According to r2SCAN ΔSCF on r2SCAN+rVV10 geometries, a surface Ru atom (bonded to H and 9 Ru, and to S of the adsorbate; 1.2 Å below the adsorbate-free surface's top heavy atom) beside reacted PhSH (split into C6H5S (on O and Ru) and H (on Ru)) on Ru(0001), with a quarter layer of O in hcp hollows (2×2) (coverage 0.99 per nm²) (remark: its lab check passed, but had no case like this; other products may be lower) has a core-level Ru 3d5/2 binding energy (from the Fermi level, calibrated to one measured line) of 279.84 eV, a core-level Ru 3d5/2 binding-energy shift (relative to the substrate's own line) of -0.16 eV, an initial-state part of the Ru 3d5/2 shift (relative to the substrate's own line) of -0.16 eV and a final-state (screening) part of the Ru 3d5/2 shift (relative to the substrate's own line) of 0.00 eV.
According to PBEsol ΔSCF on r2SCAN+rVV10 geometries, a Ru atom (in C14H17Ru; bonded to 8 C, and to 2 Al and Ru of the surface) of reacted Ru(EtCp)2 (split into C14H17Ru (on Al and Ru) and H (on Ru)) on bare RuAl(110) surface (at a coverage of 1.00/nm²) (remark: its lab check passed, but had no case like this; its calibration, in a metal, may not carry over; other products may be lower; less sure for a transition metal in a compound) has a core-level Ru 3d5/2 binding energy (from the Fermi level, calibrated to one measured line) of 279.96 eV.